r²SCAN+U gives Ca5MnO6 in C2/m an average partial charge on calcium by Bader partitioning of 1.52 e, an average partial charge on manganese by Bader partitioning of 1.44 e and an average partial charge on oxygen by Bader partitioning of -1.51 e.
r²SCAN+rVV10 gives La3ZnGaSe7 in P63 an average partial charge on lanthanum by Bader partitioning of 1.87 e, an average partial charge on zinc by Bader partitioning of 0.64 e, an average partial charge on gallium by Bader partitioning of 1.07 e and an average partial charge on selenium by Bader partitioning of -1.05 e.
r2SCAN gives Y4Fe3Ga16 in P4/mmm a N(EF) of 0.31 per eV per atom.
r²SCAN+rVV10 gives AgCd2GaSe2S2 in Pm an absorptive part of the interband relative permittivity at 3 eV of 3.1 and an absorptive part of the interband relative permittivity at 5 eV of 7.6.
r2SCAN gives Sr2Mn2OSe2F2 in I4/mmm a volume per atom of 18.0 Å³ per atom.
r²SCAN+U predicts that Ca2AlVO5 in Cm has an AFM ordering temperature (TN) of 73 K, a mean-field estimate of the ordering temperature of 114 K, a Weiss constant θ of 1.1 K, a total magnon bandwidth W_mag of 37 meV, a maximum magnon propagation speed of 14 km s⁻¹ and a slowest magnon speed of 2.0 km s⁻¹.
r2SCAN gives CoRh2Al4 in P4/mmm a volume dependence of the magnetic moment, ∂ln m/∂ln V of 2.96 and a bulk modulus of 159 GPa.
r2SCAN gives Cu2Au3Zn4 in Immm a shortest Cu–Zn distance of 2.44 Å, a shortest Au–Zn distance of 2.68 Å and a shortest Cu–Au distance of 2.73 Å.
r2SCAN predicts that ThMgIr4 in F-43m has a N(EF) of 0.60 per eV per atom.
r2SCAN predicts that Y2Si in C2/m has a shear modulus G of 41.2 GPa, a Young's modulus E of 101 GPa, a Poisson ratio (ν) of 0.23, a crystal density of 4.42 g/cm^3, a bulk modulus of 61.4 GPa and a universal anisotropy of 0.37.
r2SCAN predicts that V6Mo5Ru in Immm has a K0 of 245 GPa.
r2SCAN predicts that K2PbHgF8 in P2/m has a heat of formation of -2.35 eV/atom.
r²SCAN+rVV10 gives PrGdH2Br4 in P-6m2 a total magnetic moment without the Pr 4f contribution of 0.00 μB per formula unit.
r²SCAN+U gives VBO3 in P21/m a magnitude of the B quadrupole coupling constant of 2.79 MHz and a position of the highest-frequency peak in the boron NQR spectrum of 1.40 MHz.
r2SCAN gives Y2ZnIn3 in P63/mmc a mean ε2 over 800–2500 nm (interband only, no Drude term) of 28.
r2SCAN gives RaTaF7 in P21/m a shortest Ta–F distance of 1.92 Å and a shortest Ra–F distance of 2.76 Å.
r2SCAN gives Mg2Rh5InSi2 in P4/mbm a CIE L* of 79, a CIELAB a* of 0.00, a b* value of 5 and a CIELAB chroma C* of 5.
r2SCAN predicts that KPH2S4 in I222 has a volume per atom of 20.1 Å³ per atom.
HSE06 + spin-orbit coupling predicts that PtO in P42/mmc has a CBM effective mass of 1.10 mₑ.
r2SCAN predicts that Rh4InGa3 in I4/mmm has a rhodium electric field gradient (Vzz) of 1.96 ×10²¹ V/m², a η of the EFG at Rh of 0.44, an indium electric field gradient (Vzz) of -3.37 ×10²¹ V/m², a η of the EFG at In of 0.00, a magnitude of the In quadrupole coupling constant of 62.9 MHz and a position of the highest-frequency peak in the indium NQR spectrum of 10.5 MHz.
r2SCAN gives LaAgAu4Ga2 in R-3m an average Bader volume of La of 21.6 Å^3, an average Bader volume of Ag of 15.9 Å^3, an average Bader volume of Au of 23.3 Å^3 and an average Bader volume of Ga of 15.0 Å^3.
r2SCAN predicts that LiSr3RuO6 in R-3c has a C11 of 201 GPa, a C12 of 80.0 GPa, a C13 of 52.5 GPa, a C33 of 183 GPa, a C44 of 46.9 GPa and a C14 of -4.0 GPa.
r2SCAN gives Sr2Pt4Al5 in Fmmm a CIE L* of 79, a CIELAB a* of 0.00, a b* value of 0.00 and a CIELAB chroma C* of 0.00.
r²SCAN+U gives Ta2VO6 in P-31m a magnitude of the V quadrupole coupling constant of 0.471 MHz, a position of the highest-frequency peak in the vanadium NQR spectrum of 0.101 MHz, an oxygen electric field gradient (Vzz) of 2.26 ×10²¹ V/m², a η of the EFG at O of 0.51, a magnitude of the O quadrupole coupling constant of 1.40 MHz and a position of the highest-frequency peak in the oxygen NQR spectrum of 0.402 MHz.